crystal; symmetry; functional; total magnetic moment per atom [μB per atom]
AlZn; No. 194; r²SCAN; 0.00
BiCsSb; No. 12; r2SCAN+rVV10; 0.00